Computed values

crystal, system, theory, remark, result
Hf-site Bi in amorphous Hf41Si11N48, "sample mean, one value per site", r2SCAN meta-GGA, a learned potential made the glass, net Bader charge of Bi 0.40 e; volume enclosed by the zero-flux surfaces around Bi 24.5 Å^3; Bi magnetic moment 0 μ_B; shortest interatomic distance from Bi 2.37 angstrom
GaAs (gallium arsenide), "As_Ga–C_As pair, charge -1, atom: Ga with 1 C at 2.05 Å and 3 As at 2.49 to 2.52 Å, 2.0 Å from the defect", r2SCAN meta-GGA, -, net Bader charge on Ga in the ground state 0.81 e; shift in the QTAIM atomic charge of Ga from its value in the defect-free crystal 0.14 e